Calculated properties

| Formula | Space group | Functional | Mean atomic volume [Å^3/atom] |
|---|---|---|---|
| Zn<sub>4</sub>Cd<sub>6</sub>Sr | P-6m2 | r2SCAN meta-GGA | 21 |
| Sc10Sb3As5Se2 | Pm | PET-OMAD-S (machine-learned potential) | 21 |
| CuNiYLa | Amm2 | r2SCAN+rVV10 | 22 |
| InSiS<sub>3</sub> | P-31m | DFT-LDA | 21 |